Computed values

| Crystal | Space group | System | experiment | Method | Remark | Result |
|---|---|---|---|---|---|---|
| SiGeO4 | I-4 | - | - | mBJ | - | onset of strong absorption (10 per μm) 8.682 eV; reflectance at 589 nm 2.852 %; refractive index at 589 nm 1.406; extinction coefficient at 589 nm 0.000; refractive index at 193 nm 1.496; extinction coefficient at 193 nm 0.000 |
| BaO | P42/mnm | - | BaO (Fm-3m): band gap = 4.2 eV (single crystal) | DFT (PBEsol) | - | theoretical band gap 1.54 eV |
| SrZnO2 | #152 | neutral Zn(i), 36-atom cell, chemical potentials of the pure elements | - | SCAN+rVV10 | doubtful: it includes the strain energy of another functional's geometry | formation energy 2.36 eV |
| ordered W0.625Mo0.375 | #123 | neutral V(W) (site 1 of 3), simulation box of 32 atoms | - | optB88-vdW | - | density of states within about 0.4 eV of the Fermi level 0.605 states/eV per atom |